Calculated properties

* ZnTaO$_3$ in P$\bar{1}$: r2SCAN zinc 3d occupation number per atom 9.9, band center ε_3d − E$_{VBM}$ of occupied Zn states -6.05 eV, tantalum 5d occupation number per atom 2.3, band center ε_5d − E$_{VBM}$ of occupied Ta states -4.84 eV, oxygen 2p occupation number per atom 5.0, band center ε_2p − E$_{VBM}$ of occupied O states -3.63 eV
* LiBaClF$_2$ in Cmcm: r2SCAN Li–F nearest-neighbor distance 1.83 Å, Ba–F nearest-neighbor distance 2.67 Å, Li–Cl nearest-neighbor distance 2.86 Å
* Sc9Hf2Zr in P4/mmm: r2SCAN volume 24.1 A^3/atom
* Pd7ZnAs2 in I4/mmm: r2SCAN palladium 4d occupation number per atom 9.3, E$_F$-referenced center of mass of the occupied Pd 4d partial DOS -3.09 eV, zinc 3d occupation number per atom 10, E$_F$-referenced center of mass of the occupied Zn 3d partial DOS -6.94 eV, arsenic 4s occupation number per atom 1.6, E$_F$-referenced center of mass of the occupied As 4s partial DOS -12.26 eV